First-principles data

SrMgCu2 (space group P63/mmc), neutral Sr vacancy, 32-atom cell, from the pure elements by PET-OMat-S (machine-learned potential) => defect formation enthalpy ΔH_f 2.26 eV
Sr2NiCu3Si2 (space group P3m1, trigonal), neutral silicon on the copper site (site 1 of 3), periodic cell with 32 atoms by r2SCAN => mean outward NN displacement Δr around the defect 0.004 Å, greatest distance moved by any host atom 0.209 Å
Pd8Al2Sb (space group C2/m, monoclinic) by r2SCAN => formation energy per atom -0.60 eV atom⁻¹
RbNiInCl6 (space group P312, trigonal), neutral native chlorine interstitial, periodic cell with 27 atoms by r2SCAN (remark: doubtful) => greatest distance moved by any host atom 0.159 Å
RbCaVCl6 (space group P312, trigonal) by HSE06 => total magnetic moment per atom 0.22 μ_B/atom
Mn2Zn5 (space group C2/c), (110) surface, 8.6 Å film by r2SCAN (remark: not the ground state) => WF 4.33 eV
SnGe4S2Te3 (space group R3m, rhombohedral) by PBEsol => electron band mass 0.16 m0
MnFe2Ga (space group Immm, orthorhombic) by PBEsol => ν_H 0.343, isotropic aggregate V_P 5.234 km s⁻¹, speed of sound (shear waves, polycrystal) 2.560 km s⁻¹, Debye temperature derived from elastic moduli 378.6 K
alpha-tin (space group Fd-3m, cubic) by PBEsol+SOC => average DOS within approximately ±0.4 eV of the Fermi level 0.095 states/eV per atom
In2Ga3N3As2(0 1 0) (space group Cm, monoclinic), t_film = 3.6 Å by PET-OMAD-S (machine-learned potential) => surface energy 0.47 J/m^2
FeZn3 (space group I4/mmm) by GAM => total magnetic moment per atom 0.54 μ_B/atom
Cs2Au4AsP (space group Amm2, orthorhombic) by N12 => formation energy per atom -0.31 eV atom⁻¹